Computed values

ωB97M-V//ωB97X-D3(BJ) predicts that gaseous SiCl(NMe2)3 (name: chlorotris(dimethylamino)silane) has a change in the cation's energy on relaxing from the neutral's geometry of -0.68 eV.
ωB97M-V//ωB97X-D3(BJ) gives gaseous Hf(OH)2 (name: dihydroxohafnium) a change in the cation's energy on relaxing from the neutral's geometry of -0.40 eV.
ωB97M-V//ωB97X-D3(BJ) gives gaseous Mo(C4H6) (name: (butadiene)molybdenum) (remark: a ground state's spin is unsure) a change in the cation's energy on relaxing from the neutral's geometry of -0.34 eV and a change in the anion's energy on relaxing from the neutral's geometry of -0.06 eV.
ωB97M-V//ωB97X-D3(BJ) gives gaseous InMe(OSiH3) (name: methyl(siloxo)indium) a change in the cation's energy on relaxing from the neutral's geometry of -1.20 eV and a change in the anion's energy on relaxing from the neutral's geometry of -0.38 eV.
ωB97M-V//ωB97X-D3(BJ) gives gaseous Hf(tBu)Cl3 (name: (tert-butyl)trichlorohafnium) a change in the cation's energy on relaxing from the neutral's geometry of -0.77 eV and a change in the anion's energy on relaxing from the neutral's geometry of -0.58 eV.
ωB97M-V//ωB97X-D3(BJ) gives gaseous Al(NH2) (name: amidoaluminium) a change in the cation's energy on relaxing from the neutral's geometry of -0.08 eV.
ωB97M-V//ωB97X-D3(BJ) gives gaseous Si2H6 (name: disilane) a change in the cation's energy on relaxing from the neutral's geometry of -0.97 eV.
ωB97M-V//ωB97X-D3(BJ) predicts that gaseous CH4 (name: methane) has a change in the cation's energy on relaxing from the neutral's geometry of -1.49 eV.
ωB97M-V//ωB97X-D3(BJ) gives gaseous Te(NH2) (name: amidotellurium) (remark: a ground state's spin is unsure) a change in the cation's energy on relaxing from the neutral's geometry of -0.03 eV.
ωB97M-V//ωB97X-D3(BJ) gives gaseous Si(iPr)F3 (name: trifluoro(isopropyl)silane) a change in the cation's energy on relaxing from the neutral's geometry of -1.01 eV.
ωB97M-V//ωB97X-D3(BJ) predicts that gaseous Mo(CO)3(PF3) (name: tricarbonyl(trifluorophosphine)molybdenum) has a change in the cation's energy on relaxing from the neutral's geometry of -0.48 eV and a change in the anion's energy on relaxing from the neutral's geometry of -0.27 eV.
ωB97M-V//ωB97X-D3(BJ) gives gaseous SH(OEt) (name: ethoxohydridosulfur) a change in the cation's energy on relaxing from the neutral's geometry of -0.78 eV.
ωB97M-V//ωB97X-D3(BJ) predicts that gaseous MoF3Cl (name: chlorotrifluoromolybdenum) has a change in the cation's energy on relaxing from the neutral's geometry of -0.45 eV and a change in the anion's energy on relaxing from the neutral's geometry of -1.36 eV.
ωB97M-V//ωB97X-D3(BJ) gives gaseous C6F14 (name: perfluorohexane) a change in the cation's energy on relaxing from the neutral's geometry of -0.65 eV.
ωB97M-V//ωB97X-D3(BJ) gives gaseous Mo(iPrCp)2H (name: hydridobis(isopropylcyclopentadienyl)molybdenum) (remark: a ground state's spin is unsure) a change in the cation's energy on relaxing from the neutral's geometry (the cation is rearranged) of -0.20 eV.
ωB97M-V//ωB97X-D3(BJ) gives gaseous Mo(Me-amd) (name: (N,N'-dimethylacetamidinato)molybdenum) a change in the cation's energy on relaxing from the neutral's geometry of -0.49 eV.
ωB97M-V//ωB97X-D3(BJ) gives gaseous ScOCl (name: chlorooxoscandium) a change in the cation's energy on relaxing from the neutral's geometry of -0.63 eV and a change in the anion's energy on relaxing from the neutral's geometry of -0.10 eV.
ωB97M-V//ωB97X-D3(BJ) gives gaseous SiOClBr (name: bromochlorooxosilicon) a change in the cation's energy on relaxing from the neutral's geometry of -0.55 eV and a change in the anion's energy on relaxing from the neutral's geometry of -1.38 eV.
ωB97M-V//ωB97X-D3(BJ) gives gaseous NbMe5 (name: pentamethylniobium) a change in the cation's energy on relaxing from the neutral's geometry of -1.11 eV and a change in the anion's energy on relaxing from the neutral's geometry of -0.23 eV.
ωB97M-V//ωB97X-D3(BJ) gives gaseous Si(nPr)F2 (name: difluoro(propyl)silicon) a change in the cation's energy on relaxing from the neutral's geometry of -1.40 eV and a change in the anion's energy on relaxing from the neutral's geometry of -0.72 eV.
ωB97M-V//ωB97X-D3(BJ) predicts that gaseous WOCl4(OMe2) (name: tetrachloro(dimethyl ether)oxotungsten) has a change in the cation's energy on relaxing from the neutral's geometry of -0.98 eV and a change in the anion's energy on relaxing from the neutral's geometry of -0.26 eV.
ωB97M-V//ωB97X-D3(BJ) predicts that gaseous TiF3(NMe2) (name: (dimethylamido)trifluorotitanium) has a change in the cation's energy on relaxing from the neutral's geometry of -0.60 eV and a change in the anion's energy on relaxing from the neutral's geometry of -0.79 eV.
ωB97M-V//ωB97X-D3(BJ) predicts that gaseous PtBr2 (name: platinum dibromide) (remark: a ground state's spin is unsure) has a change in the cation's energy on relaxing from the neutral's geometry of -0.03 eV.
ωB97M-V//ωB97X-D3(BJ) gives gaseous InMe2(NCO) (name: (isocyanato)dimethylindium) a change in the cation's energy on relaxing from the neutral's geometry of -0.66 eV.